First-principles data

DFT-r2SCAN run on Cd₃SnS₄ [P4/mmm], Se_S (next to 5 Cd and 1 Sn), site fraction 1/16 finished: substitution energy E_sub = 0.15 eV
DFT-HSE06 run on ordered Sn₀.₂₅Si₀.₂₅Ge₀.₅ [Pmc2₁], Nb_Sn (site 2 of 2), site fraction 1/8 (remark: doubtful: it includes the strain energy of another functional's geometry) finished: substitution energy E_sub = 2.29 eV
DFT-HSE06 run on SrSi₆ [Cmcm], Ni_Si (site 2 of 3), site fraction 1/36 (remark: doubtful: it includes the strain energy of another functional's geometry) finished: substitution energy E_sub = -1.50 eV
DFT-HSE06 run on Ti₅Nb₃CN₇ [Cm], W_Ti (site 3 of 4), site fraction 1/10 (remark: doubtful: it includes the strain energy of another functional's geometry) finished: substitution energy E_sub = 3.50 eV
BEEF-vdW run on MoAgCl6 [R-3], Ta substituting for Mo, 1 in 4 (remark: doubtful: it includes the strain energy of another functional's geometry) finished: substitution energy E_sub = -3.18 eV
PET-OMat-S (machine-learned potential) run on ZrGe [Pnma], Sb substituting for Ge, 1 in 16 finished: substitution energy E_sub = 0.99 eV
SCAN+rVV10 run on CrO₂F₂ [P2₁/c], S_O (site 1 of 2), site fraction 1/16 (remark: doubtful: it includes the strain energy of another functional's geometry) finished: substitution energy E_sub = 1.99 eV
SevenNet-l3i5 (machine-learned potential) run on Fe₅Pt₃ [Cmmm], Pd_Pt (next to 8 Fe and 4 Pt), site fraction 1/12 (remark: doubtful: it relaxed to a cell whose proportions differ from the given one's by over 8%) finished: substitution energy E_sub = 0.33 eV
r2SCAN-L run on MgCu2-type LaAl₂, Sn_Al, site fraction 1/32 (remark: doubtful: it includes the strain energy of another functional's geometry) finished: substitution energy E_sub = -0.02 eV
DFT-r2SCAN run on CaAuAl₂ [Cmcm], Pb_Al, site fraction 1/16 finished: substitution energy E_sub = 0.57 eV
r2SCAN+SOC run on Sr₃Ga₂P₄ [C2/c], In_Ga, site fraction 1/8 (remark: doubtful: it includes the strain energy of another functional's geometry) finished: substitution energy E_sub = 0.30 eV
DFT-PBEsol run on Si2CGe [Pmm2], B substituting for Si (site 6 of 6), 1 in 24 finished: substitution energy E_sub = -0.81 eV